- RuPtZnAl [F-43m], neutral Al-on-Ru antisite, 32-atom cell: r2SCAN meta-GGA D(E) averaged from about 0.4 eV below to about 0.4 eV above EF 0.236 states/eV per atom
- SmRu2Si2 [I4/mmm], (100) surface, 4.2 Å film: DFT (PBEsol) net spin moment 1.12 μB per atom